Simulation summary

formula; system; method; remark; mean length of the stretching bonds [Å]
SiO2(101) (α-cristobalite, 4.9 single silanols/nm²); "band of the Si-O stretch of OH bonded to Si (mixed with the motion of the slab's own bonds; the higher in wavenumber of 2 such; 2 modes per cell) at the reacting site after the step O-SiMe3* + ZrCl4 → O-ZrCl3* + SiMe3Cl (earlier: SiMe3(NMe2) binds at O-H and loses NMe2 as HNMe2), supercell cross-section 1.6 nm²"; rev-vdW-DF2; the product may have lower forms; 1.628